compound & symmetry & system & functional & remark & surface energy γ [J/m²] \\
\hline
GaAlP2 & C2/m & (100) surface, 19.3 Å film & LDA & doubtful: it includes the strain energy of another functional's geometry & 0.62 \\
KTl & P63/mmc & (10-10) surface, 13.9 Å film & PBEsol & - & 0.36 \\
NbSnTa & I4mm & (100)-oriented surface, 7.0 Å film & HSE06 & doubtful: it includes the strain energy of another functional's geometry & 2.37 \\
GeLa$_3$Pd$_3$ & Imm2 & (010)-oriented surface, 8.6 Å film & PBEsol & - & 1.15 \\